CdSiAs2 (Amm2)
functional: MS-B86bl
mean density of states in a window of roughly ±0.4 eV centred on E_F: 0.239 states/eV per atom

AlIrO₄ (I4₁md, no. 109)
functional: vdW-DF-cx
mean density of states in a window of roughly ±0.4 eV centred on E_F: 0.323 states/eV per atom

GeN₂Ti₃ (P6₃/mmc, no. 194), -0.75% biaxial strain in the (11-20) plane
functional: MS0
mean density of states in a window of roughly ±0.4 eV centred on E_F: 0.428 states/eV per atom

MoNb₂Te₁₆V₄W (Amm2, no. 38)
functional: BEEF-vdW
mean density of states in a window of roughly ±0.4 eV centred on E_F: 0.534 states/eV per atom
spin polarization P close to the Fermi level: 1.59 %
maximum spin magnetic moment on a single atom: 1.098 μB

HfRh₈Zn₃ (P3m1, no. 156)
functional: r2SCAN+SOC
mean density of states in a window of roughly ±0.4 eV centred on E_F: 0.669 states/eV per atom

CGeSi₂ (Cm, no. 8), -0.75% biaxial strain in the (001) plane
functional: DFT (r2SCAN)
mean density of states in a window of roughly ±0.4 eV centred on E_F: 0.101 states/eV per atom
energy difference ΔE with respect to the unstrained lattice: 1.418 meV/atom
mean in-plane stress σ_∥ (positive = tensile): -1.912 GPa

C₃GeSi₁₀ (R3m, no. 160)
functional: DFT (r2SCAN)
mean density of states in a window of roughly ±0.4 eV centred on E_F: 0.118 states/eV per atom

CoRhRu₆Sc₈ (Cmmm, no. 65), +1.5% uniaxial strain along [010]
functional: DFT-PBEsol
mean density of states in a window of roughly ±0.4 eV centred on E_F: 0.788 states/eV per atom
energy difference ΔE with respect to the unstrained lattice: 2.412 meV/atom
σ (uniaxial, tension positive): 3.126 GPa

PbSi₅ (Fmm2, no. 42), at 1 GPa
functional: DFT-PBEsol
mean density of states in a window of roughly ±0.4 eV centred on E_F: 0.134 states/eV per atom

Pb₇Pt₃ (Im3̄m, no. 229)
functional: OFR2
mean density of states in a window of roughly ±0.4 eV centred on E_F: 0.500 states/eV per atom

GeHf₂SiV₂ (Cmcm, no. 63)
functional: BLYP
mean density of states in a window of roughly ±0.4 eV centred on E_F: 0.618 states/eV per atom

ZrNb3Se8 (R-3m), +1.2% biaxial strain in the (0001) plane
functional: GFN1-xTB (tight binding)
remark: doubtful: it relaxed to a cell whose proportions differ from the given one's by over 8%
mean density of states in a window of roughly ±0.4 eV centred on E_F: 1.112 states/eV per atom
energy difference ΔE with respect to the unstrained lattice: 1.699 meV/atom
mean in-plane stress σ_∥ (positive = tensile): 0.792 GPa